transition-state theory on r²SCAN+rVV10 (no better than guessing on published processes) run on bare Cu(111) versus amorphous SiO2 with 4.1 OH per nm², initial uptake of bis(cyclopentadienyl)cobalt after the inhibitor butanethiol (100 Pa; a layer with a one-molecule gap in each cell wherever it stays), precursor at 10 Pa (remark: this method missed its lab check on sticking probabilities; first steps on ideal surfaces, not a film's selectivity; one patch of a glass that a learned potential made; the slab has a lower form; this approach missed its lab check on selectivity; uptake on Cu(111) is rough) finished: log10[uptake rate on Cu(111) / uptake rate on SiO2] at 150 °C = -17.7, log10[uptake rate on Cu(111) / uptake rate on SiO2] at 250 °C = -14.8
r²SCAN+rVV10 run on Hf(NMe2)4 adsorbed on TiN(111), with a full layer of O in the places of the next N, and H on one O in three, associative (non-dissociative) adsorption at 0.62 nm⁻² (remark: an idealized termination; at best metastable, as a reacted form is lower in r2SCAN+rVV10) finished: surface distortion energy = 0.01 eV, deformation energy of the adsorbate = 0.06 eV, interaction energy of the deformed adsorbate and surface = -0.99 eV, non-local van der Waals contribution to the adsorption energy = -0.67 eV